First-principles data

r2SCAN+rVV10 predicts that the reaction N-H* + RuO4 → N-RuO3(OH)* (with one of the surface's N pulled off it and onto the Ru in the product's settled form) on aminated monoclinic HfO2(001), with 3.8 bridging NH2 and 3.8 bridging OH per nm² (1.06 nm² cell) (remark: this method missed its lab check on barriers; the slab has a lower form) has a transition-state energy (relative to the separated reactants) of 0.61 eV.